First-principles data

molysite (ferric chloride) / HSEsol / theoretical minimum vertical band gap: 2.978 eV / highest spin moment of any atom: 4.080 μ_B; vs measured: ordered moment 4.3 μB (for Fe, 4.2 K)